Calculated properties

Task: estimate the DFT (PBE) result for tetragonal YSi2NbO8 (I-4).
Answer: lattice constant a 4.770 Å and lattice constant c 10.77 Å

Q: What does DFT (r2SCAN) give for a substitutional Si impurity at the As site (site 4 of 4) in triclinic ordered Ga0.5Al0.5As (P1) (substitution level 1/16)?
A: The lattice constant a is 4.016 Å, the lattice constant b is 6.932 Å, the lattice constant c is 6.949 Å, the mean distance from the doped site to its 4 nearest neighbours is 2.408 Å and the change in volume per atom is 0.008 %.

Task: estimate the DFT (PBEsol) result for P substituting for C in 3C-SiC (F-43m) (1 in 16).
Answer: lattice constant a 4.406 Å, mean distance from the doped site to its 4 nearest neighbours 2.169 Å and change in volume per atom 3.443 %

Q: What does PBE+D3(BJ) give for 1T-TaS2 (P-3m1)?
A: The lattice constant a is 3.329 Å and the lattice constant c is 5.773 Å.
When it is measured, a = 3.365 Å (1T).

Task: estimate the DFT (PBEsol) result for tetragonal KMgScN2 (P-4m2).
Answer: lattice constant a 3.898 Å and lattice constant c 6.204 Å

Task: estimate the DFT (LDA) result for a substitutional Ti impurity at the Hf site (site 2 of 2) in hexagonal ordered Hf0.375Zr0.625N (P-6m2) (x_Ti = 11.1%).
Answer: lattice constant a 3.121 Å, lattice constant c 21.53 Å, mean distance from the doped site to its 6 nearest neighbours 2.207 Å and change in volume per atom -0.653 %

Q: What does DFT (PBEsol) give for a substitutional C impurity at the N site (next to 3 Ge and 1 Sn) in orthorhombic SnGe2N4 (Imma) (x_C = 6.25%)?
A: The lattice constant a is 6.013 Å, the lattice constant b is 6.076 Å, the lattice constant c is 8.536 Å, the mean distance from the doped site to its 4 nearest neighbours is 2.069 Å and the change in volume per atom is 0.866 %.

Task: estimate the PBE+D3(BJ) result for a substitutional Sb impurity at the Se site (site 3 of 4) in monoclinic TiSn3Se8 (C2/m) (x_Sb = 12.5%).
Answer: lattice constant a 23.36 Å, lattice constant b 3.786 Å, lattice constant c 7.170 Å, mean distance from the doped site to its 3 nearest neighbours 2.795 Å and change in volume per atom 3.691 %